Q: What does HSE06 ΔSCF on r2SCAN+rVV10 geometries give for a surface Ti atom (bonded to 2 F and 4 O, and to O of the adsorbate; 1.4 Å below the adsorbate-free surface's top heavy atom) beside intact adsorbed iPrOH on F-covered anatase TiO2(101) surface with 5.2 nm⁻² terminal and 5.2 nm⁻² bridging F (adsorbed at an areal density of 0.86/nm²) (remark: its lab check passed, but had no case like this; less sure, as electrons probably drifted into a level that the hole pulls down; less sure for a transition metal in a compound)?
A: The ΔBE(Ti 2p3/2) vs. the substrate peak is 0.71 eV.